DFT results

Compound  Symmetry  System  Method  Remark  Result
B$_{2}$W (11-20) surface  R-3m, #166  11.7-Å-thick slab  HSE06 hybrid DFT  doubtful: it includes the strain energy of another functional's geometry  specific surface energy 3.7 J/m²
Co$_{3}$Zn (10-10) surface  R-3m, #166  4.3-Å-thick slab  DFT (PBEsol)  -  near-Fermi-level density of states (DOS, window half-width ≈ 0.2 eV) 1.081 states/eV per atom; spin polarization ratio near the Fermi energy -57.45 %; highest spin moment of any atom 1.839 μB
RhSbSe$_{4}$  C2/m, #12  isolated sheet, 1-layer  HISS+SOC  -  calculated bandgap energy 1.4 eV
D0c AlPt$_{3}$  -  substitutional lead on the aluminum site (PbAl), on 1 of 8 sublattice sites  DFT (PBEsol)  -  substitutional energy 2.8 eV
ordered Mg$_{0.75}$Cd$_{0.25}$Te  P-4m2, #115  substitutional bismuth on the tellurium site (BiTe) (next to 2 Cd and 2 Mg), on 1 of 16 sublattice sites  r2SCAN meta-GGA  -  lattice parameter along the a axis 4.563 Å; lattice constant c 13.18 Å; mean dopant-site bond length (CN = 4) 2.873 Å; change in average atomic volume 0.466 %
AsNV$_{3}$ (110) surface  Cmcm, #63  11.7-Å-thick slab  PET-OMAD-S (machine-learned potential)  doubtful: the cells may differ in a second way, such as a distortion that only some of them made, so their differences needn't come from the stated change  specific surface energy 2.0 J/m²
ordered Sc$_{0.2}$In$_{0.8}$N  Cm, #8  -  DFT (PBEsol)  -  electron effective mass 0.13 m_e
CrV$_{5}$  P6$_{3}$/mmc, #194  -  HSE12s  -  near-Fermi-level density of states (DOS, window half-width ≈ 0.4 eV) 0.416 states/eV per atom
Al$_{5}$Co$_{2}$Ni$_{2}$Pt  -  (101) thin film, about 8 Å thick, orientation given in the ordered crystal's axes, with silicon in place of the outermost aluminum  HSEsol  -  near-Fermi-level density of states (DOS, window half-width ≈ 0.2 eV) 0.319 states/eV per atom; spin polarization ratio near the Fermi energy -7.99 %; highest spin moment of any atom 1.684 μB
Ba2AuGa3Ge4  P-4m2  -  r2SCAN meta-GGA  -  near-Fermi-level density of states (DOS, window half-width ≈ 0.4 eV) 0.310 states/eV per atom
BGa$_{3}$In$_{4}$Sb$_{8}$  P3m1, #156  -  r²SCAN+rVV10  -  near-Fermi-level density of states (DOS, window half-width ≈ 0.4 eV) 0.071 states/eV per atom
ordered Mg$_{0.25}$Zn$_{0.75}$S$_{0.75}$Te$_{0.25}$  Pm, #6  -  DFT (PBEsol)  -  formation enthalpy -0.8 eV atom⁻¹
Co4Ga3Ge  P4/mmm  (110) surface, 6.0 Å film  DFT (PBEsol)  -  near-Fermi-level density of states (DOS, window half-width ≈ 0.2 eV) 0.676 states/eV per atom; spin polarization ratio near the Fermi energy -8.82 %; highest spin moment of any atom 0.251 μB
stannite Cu$_{2}$GeSe$_{4}$Zn  I-42m, #121  substitutional titanium on the germanium site (TiGe), on 1 of 4 sublattice sites  MACE-MPA-0 (machine-learned potential)  -  substitutional energy -1.9 eV
ScFe4P2  P42/mnm  (100) surface, 10.2 Å film  DFT-LDA  -  calculated bandgap energy 0.0 eV
Br$_{6}$CaTh  Pmma, #51  isolated sheet, 2-layer slab  HSE06+D3(BJ)  doubtful: the cell may not be fully relaxed  calculated bandgap energy 3.3 eV
Ga$_{2}$O$_{4}$Zn spinel  -  substitutional cobalt on the zinc site (CoZn), on 1 of 4 sublattice sites  HSE06 hybrid DFT  -  substitutional energy 0.0 eV
ordered SnS$_{1.5}$Te$_{0.5}$  P1, #1  neutral tellurium vacancy (VTe) (site 2 of 2), 24 atoms per supercell, pure elements as reference  MACE-MPA-0 (machine-learned potential)  doubtful: it includes the strain energy of another functional's geometry  ΔE$_{f}$ 0.4 eV
AgCrTiS4  P2  -  PBEsol+DMFT  -  long-time d-shell moment in the paramagnet (maximum over sites) 3.050 μB; largest instantaneous d-electron local moment 3.284 μB
YScIn2N4  I-4m2  (100) surface, 4.7 Å film  r2SCAN meta-GGA  -  average nearest-neighbour interatomic distance 2.246 Å; z$_{max}$ − z$_{min}$ of the slab's atomic positions 2.658 Å; shortest interatomic distance 2.152 Å
AsBaTl  P3m1, #156  -  optB88-vdW  -  harmonic mean of the directional hole effective masses 0.301 m_e
F$_{6}$RhSr (11-20) surface  R-3m, #166  7.2-Å-thick slab  HSE06 hybrid DFT  -  electron affinity 6.8 eV
ScZr2Al  P4/mmm  Hf substituting for Zr, 1 in 16  DFT (PBEsol)  -  near-Fermi-level density of states (DOS, window half-width ≈ 0.4 eV) 0.942 states/eV per atom
Ba$_{3}$CrNb$_{2}$O$_{9}$  P-3m1, #164  -  DFT (PBEsol)  -  near-Fermi-level density of states (DOS, window half-width ≈ 0.4 eV) 0.139 states/eV per atom; spin polarization ratio near the Fermi energy -67.90 %; highest Gamma-point phonon wavenumber of the calculated cell 683.6 cm⁻¹; highest spin moment of any atom 2.100 μB